Computed values

amorphous phase of InGaZnO4 (3 K/ps quench), O atom (bonded to 2 In, 1 Ga and 1 Zn; 2.87 Å from the defect) at interstitial H (charge +1; as a hydroxyl; nearest metals Ga at 2.5 Å, Ga at 2.5 Å, In at 2.7 Å, In at 2.7 Å and In at 3.0 Å) | DFT (r2SCAN) (remark: such values missed their lab check; a learned potential made the glass) | ¹⁷O C_Q: 2.55 MHz | asymmetry ηQ of the quadrupole coupling tensor: 0.70